* trigonal KAgI$_2$ in P$\bar{3}$m1, #164: PBE+D4 m$_e$* 0.25 mₑ
* WMoO$_6$, 2D sheet, uniaxially strained by +1.2% along a shortest lattice vector: DFT-PBE calculated smallest valence-to-conduction band gap at the same k-point 2.122 eV
* orthorhombic TiTaO$_4$ in Cmmm, #65: DFT-PBEsol cell length a 6.624 Å, b-axis lattice constant 6.752 Å, unit-cell parameter c 2.986 Å, mass per unit volume 7.282 g/cm3, average nearest-neighbor distance 1.999 Å, minimum first-shell distance around O 1.989 Å
* monoclinic VPtTe$_4$ in P2/m, #10, +1.5% axial strain in the [001] direction: r2SCAN+rVV10 density of electronic states g(E) within roughly 0.2 eV on either side of the Fermi level 0.425 states/eV per atom, spin polarization near E$_F$ 23.40 %, largest local spin magnetic moment μ$_{spin}$ 1.870 Bohr magnetons